Simulation summary

* wurtzite aluminum nitride in P6₃mc, hexagonal, Al on the N site, net spin 1 μB at charge +3 and 0 μB at charge +2, in a metastable form at charge +2: DD-r²SCAN (remark: one charge is never the lowest (negative U); a lower electronic state was found; such values missed their lab check) PL band width W(0 K) for electron capture by the +3 state 0.53 eV, emission FWHM at 0 K for hole capture in charge state +2 0.53 eV